Simulation summary

At the r2SCAN+rVV10 level, BiTl3Se4 [R-3m, no. 166] shows a dip position in the reflection spectrum of 740 nm and a R_min at the reflectivity dip of 38 %. At the r2SCAN+rVV10 level, RhAc2 [R-3m, no. 166] shows a dip position in the reflection spectrum of 540 nm and a R_min at the reflectivity dip of 46 %. At the DFT (r2SCAN) level, HfTaIr2 [P4/mmm] shows a dip position in the reflection spectrum of 640 nm and a R_min at the reflectivity dip of 43 %. At the DFT (r2SCAN) level, Y4PS2 [C2/m, no. 12] shows a dip position in the reflection spectrum of 420 nm and a R_min at the reflectivity dip of 28 %.